{"compound": "V_O–N complex near the a-Al2O3/bixbyite In2O3(001) interface", "system": "z = 5.2 Å into amorphous Al2O3, with z = 0 at interface 1", "method": "TASK", "remark": "one site in one model; shallow levels aren't counted; the passivant doesn't stay bonded at the defect; the defect moves or rebonds away from this site; includes a wider rearrangement of the stack; a more oxidized form may be more stable; its depth differs with its charge", "stable charge state with the Fermi level at the valence band maximum of bixbyite In2O3 [e]": 5}